Computed values

Task: estimate the rev-vdW-DF2 result for the reaction Ni(iPr-dad)2* → Ni(iPr-dad)* + iPr-dad* on Ni/Si-terminated NiSi(111) precovered with 3.9 I per nm² (1.54 nm² cell, iPr-dad: 1,4-diisopropyl-1,4-diazabutadiene) (remark: this method missed its lab check on clean surfaces' barriers; a lower path may have been missed).
Answer: activation barrier from the adsorbed reactant 0.95 eV

Task: estimate the r2SCAN+rVV10//rev-vdW-DF2 result for the reaction NiCpN* → Ni(Cp)* + N* on Al-terminated Ni2Al3(10-11) (remark: this method puts whole depositions too far uphill).
Answer: reaction energy (each species adsorbed separately) -2.06 eV

Task: estimate the r²SCAN result for an O atom (bonded to 3 In; 3.55 Å from the defect) at an O vacancy holding two H (charge +2; as one H on metal and a hydroxyl; the missing O was bonded to 3 In and 1 Ga; nearest metals Ga at 1.8 Å, In at 2.2 Å, In at 2.5 Å, In at 2.8 Å and In at 3.6 Å) in amorphous multicomponent oxide with In, Ga and Zn cations in a mole ratio of 10:1:1 (remark: such values missed their lab check; a learned potential made the glass; includes a lasting rearrangement of the glass).
Answer: quadrupole coupling C_Q of ¹⁷O 3.64 MHz and field-gradient asymmetry η 0.86

Task: estimate the GGA-PBEsol result for a kink in a densely packed, square-faceted step of type A on the (111) facet of Al (Fm-3m) (unreconstructed vicinal (15 13 23) surface, kink spacing 12.8 Å, terrace width 9.3 Å, averaged over Al atoms with coordination number 9 (cutoff 3.41 Å)).
Answer: outward displacement from the bulk site (normal to the vicinal surface) 0.01 Å and mean change in its bond lengths from the bulk -0.4 %

Q: What does HSE give for O-site N complexed with Zr-site Ga (N_{O}–Ga_{Zr}) in monoclinic ZrO2 (charge +1, spin 1/2, on the O site with 3 Zr at a mean 2.09 Å, about C1 symmetry, nucleus: O with 1 N at 1.38 Å and 3 Zr at 2.18 to 2.38 Å, 1.38 Å from the atom with the most spin) (remark: this charge is never the stable one)?
A: The isotropic ¹⁷O hyperfine coupling a is -14.7 MHz, the axial ¹⁷O hyperfine coupling b (A∥ = a + 2b) is -27.2 MHz, the quadrupole coupling eQVzz/h of ¹⁷O is -10.8 MHz, the field-gradient asymmetry η is 0.45, the net spin on the atom (in its Voronoi cell) is 0.145 electrons and the net s spin on the atom (in its PAW sphere) is 0.002 electrons.

Q: What does r²SCAN give for Pca2₁ Hf0.5Zr0.5O2 with 6.25% Ba on cation sites, compensated by vacancies on 3.12% of O sites ((001) layer, 0% biaxial strain, one quasi-random Hf15Zr15Ba2O62 structure, lowest polarization-inversion path found with no constraint on the path, 32 formula units) (remark: not checked against measurements)?
A: The switching barrier is 29.4 meV per formula unit.

Task: estimate the GGA-PBEsol result for strontium- and germanium-codoped wurtzite AlN, with 25% and 25% of cation sites occupied, respectively (zero stress, one Al24Sr12Ge12N48 special quasirandom structure (SQS), single-domain) (remark: the same calculation in r2SCAN+rVV10 missed its lab check).
Answer: piezoelectric constant d33 5.5 pm/V, piezoelectric constant d31 -2.5 pm/V, piezoelectric constant d15 -4.0 pm/V and piezoelectric constant d33,f of a clamped film (along c) 3.68 pm/V

Q: What does r2SCAN ΔSCF on r2SCAN+rVV10 geometries give for a Si atom (in CH4Si; bonded to H and C, and to 2 O of the surface) of the adsorbed product of the step O-H* + O-SiH2Me* → (O)2SiHMe* + H2 (earlier: SiH3Me binds at O-H and loses H as H2) on OH-terminated amorphous SiO2 (4.1 OH nm⁻²) (adsorbed at a surface density of 0.69 × 10¹⁴ per cm²) (remark: its lab check passed, but had no case like this; one small patch, and a learned potential made the glass; the surface is metastable, as it has a lower form; the product may have lower forms)?
A: The core-level Si 2p3/2 binding energy (from the vacuum level of the adsorbate-free surface, calibrated to one measured line) is 107.92 eV, the core-level Si 2p3/2 binding-energy shift (relative to the substrate's own line) is -0.94 eV, the initial-state part of the Si 2p3/2 shift (relative to the substrate's own line) is -0.97 eV and the final-state (screening) part of the Si 2p3/2 shift (relative to the substrate's own line) is 0.03 eV.